First-principles data

According to B3LYP-D4/C-PCM with no outer waters, the monoanion [Cu(CN)2(H2O)2]⁻ in water solution (roughly seesaw, singlet, ligand bound by 2 C; ligand, in any protonation state: cyanide) has a Cu–C bond distance to the ligand of 1.920 Å and a r(Cu–O_water) of 2.491 Å.